Simulation summary

[r2SCAN+rVV10] Ce₄N₂Te₃ [Pnma]: magnetic moment = 0.4 μ_B/atom
[r2SCAN+U] Np₂NiK₃O₉ [P3m1]: magnetic moment = 0.0 μ_B/atom
[r2SCAN] Sn₂Ni₃Sc₂ [R3m]: magnetic moment = 0.0 μ_B/atom
[r2SCAN] WZn₂AgO₆ [C2/m]: magnetic moment = 0.0 μ_B/atom
[r2SCAN] MgMnRh4Ga2 [P4/mmm]: magnetic moment = 0.0 μ_B/atom
[r2SCAN] ZnCo₂Mo [P4/mmm]: magnetic moment = 0.0 μ_B/atom
[r2SCAN+U+rVV10] NiAg₂Br₆ [P2₁/c]: magnetic moment = 0.0 μ_B/atom
[r2SCAN] Co₉MoV₂ [P4/mmm]: magnetic moment = 0.4 μ_B/atom
[r2SCAN+rVV10] Pd₂MnTe₆ [C2/m]: magnetic moment = 0.4 μ_B/atom
[r2SCAN] PuCaLiO₅ [C2/c]: magnetic moment = 0.0 μ_B/atom
[r2SCAN+U] Fe₂CrP₃O₁₂ [R3̄c]: magnetic moment = 0.0 μ_B/atom
[r2SCAN] Sn₄Cu₃U₃ [I4̄3d]: magnetic moment = 0.0 μ_B/atom